First-principles data

Compound; System; Method; Remark; Result
AlCl3 adsorbed on AlN(10-10), with one NH2 on each top Al and one H on each top N; coverage 1.08 per nm², intact; rev-vdW-DF2//r2SCAN+rVV10; not checked against measurements; adsorption energy (against half a free Al2Cl6 molecule) -1.54 eV
fluorinated β-Ga2O3(010) with 11.6 F/nm²; ligand transfer F* + Hacac → acac* + HF, which hands acac to a top Ga atom (originally bonded to 3 F and 2 O), 1.37 nm² cell; HSE06-D3(BJ)//r2SCAN+rVV10; "not checked against measurements; the surface is metastable, as it has a lower form"; "adsorption energy before reaction (negative if bound) -1.88 eV; reaction energy (from the separated reactants to the separated products) -0.87 eV; reaction energy (from the separated reactants to the adsorbed products, before desorption) -1.40 eV; desorption energy of the gaseous product 0.54 eV; reaction energy (from the separated reactants to the separated products, in the surface's lowest form found) -1.08 eV"